DFT results

B2NP (space group R3m) by PET-MAD-S 1.6 (machine-learned potential) -> volume per atom 8.8 Å³ per atom
cubic Sr2SnTiO6 (space group Fm-3m, cubic), at p = 15 GPa by rigid-ion Morse (force field) -> volume per atom 11.8 Å³ per atom